Computed values

1. Li2CdPuCl8 in P2/m: r2SCAN+rVV10 effective mass of holes in a direction inclined at 4° to [101] 0.91 m_0, effective mass of holes in a direction inclined at 7° to [10−1] 11 m_0, hole effective mass along the b axis 11 m_0
2. C11H14ClN3O3S in P-1, No. 2: r2SCAN+rVV10 hole effective mass mh* at 3° from [100] 6.8 m_0, hole mass mh at 13° off the b-axis 22 m_0
3. Na2FeS2 in Ibam: r²SCAN effective hole mass along the crystallographic c axis 2.5 m_0, hole effective mass along the b axis 32 m_0
4. MgFe2O(PO4)2 in Pnma, No. 62: r2SCAN+U hole effective mass along the b axis 2.0 m_0, effective hole mass along the crystallographic c axis 21 m_0, a-axis hole mass mh,a 36 m_0
5. Cs3NaNp2O9 in P-3m1, No. 164: r²SCAN hole effective mass in the ab plane 3.0 m_0, effective hole mass along the crystallographic c axis 4.4 m_0
6. Ba6N3HBr2 in P-3m1, No. 164: r2SCAN+rVV10 hole effective mass in the ab plane 1.9 m_0, effective hole mass along the crystallographic c axis 2.6 m_0
7. Rb2(H3PO4)(SeO4) in Pc, No. 7: r²SCAN effective mass of holes in a direction inclined at 12° to [101] 6.0 m_0, effective mass of holes in a direction inclined at 7° to [10−1] 11 m_0
8. RbY2AgSe4 in Cmcm: r2SCAN+rVV10 a-axis hole mass mh,a 0.31 m_0, effective hole mass along the crystallographic c axis 1.1 m_0, hole effective mass along the b axis 2.1 m_0
9. SiOF2 in P2_1, No. 4: r2SCAN+rVV10 a-axis hole mass mh,a 14 m_0, hole effective mass along the b axis 15 m_0
10. LiCoSe2 in P-3m1, No. 164: r²SCAN hole effective mass in the ab plane 0.83 m_0, effective hole mass along the crystallographic c axis 0.59 m_0
11. AcFe3(BO3)4 in R32, No. 155: r2SCAN+U hole effective mass in the ab plane 2.4 m_0, effective hole mass along the crystallographic c axis 5.3 m_0
12. Tl3La2YS6 in C2/m, No. 12: r2SCAN+rVV10 effective hole mass along the ab-plane normal 0.26 m_0, a-axis hole mass mh,a 0.60 m_0, hole effective mass along the b axis 0.60 m_0
13. KGdP2O7·2H2O in P2_1/c, No. 14: r²SCAN effective hole mass along the crystallographic c axis 20 m_0, hole effective mass along the b axis 28 m_0
14. TlN2F in Cm, No. 8: r2SCAN+rVV10 a-axis hole mass mh,a 1.4 m_0, hole effective mass along the b axis 1.5 m_0
15. HgCdIn2I4 in C2/m, No. 12: r2SCAN+rVV10 hole effective mass along the b axis 0.34 m_0, hole mass 6° off the bc-plane normal 0.39 m_0, mh* (6° from c) 1.9 m_0
16. NaAg5Cl6 in C2/m, No. 12: r²SCAN effective mass of holes in a direction inclined at 9° to [10−1] 1.1 m_0, effective mass of holes in a direction inclined at 9° to [101] 1.4 m_0, hole effective mass along the b axis 3.0 m_0
17. C24H24N10O2Pd in P-1, No. 2: r2SCAN+rVV10 effective mass of holes in a direction inclined at 22° to [110] 21 m_0
18. RbUO2(NO3)3 in R-3c, No. 167: r²SCAN hole effective mass in the ab plane 46 m_0, effective hole mass along the crystallographic c axis 21 m_0
19. C12H12AgCuN3O7 in P-1, No. 2: r2SCAN+rVV10 m*h (∥ [1−10]) 8.5 m_0, effective mass of holes in a direction inclined at 11° to [110] 21 m_0, hole eff. mass (10° from ab-plane normal) 49 m_0
20. Ge2N3H in Cmc2_1, No. 36: r²SCAN effective hole mass along the crystallographic c axis 1.7 m_0, hole effective mass along the b axis 1.9 m_0, a-axis hole mass mh,a 1.9 m_0
21. LuHI2 in P6_3/mmc, No. 194: r2SCAN+rVV10 hole effective mass in the ab plane 1.3 m_0, effective hole mass along the crystallographic c axis 0.63 m_0
22. CsSc(SeO3)2 in Pnma: r²SCAN a-axis hole mass mh,a 7.9 m_0, effective hole mass along the crystallographic c axis 12 m_0, hole effective mass along the b axis 18 m_0
23. C9H9N3O4 in P-1: r2SCAN+rVV10 effective mass of holes in a direction inclined at 6° to [1−10] 47 m_0
24. Sr2Nb2O7 in C2/m, No. 12: r²SCAN hole eff. mass (35° from ab-plane normal) 1.5 m_0, hole effective mass mh* at 35° from [100] 3.8 m_0, hole effective mass along the b axis 4.2 m_0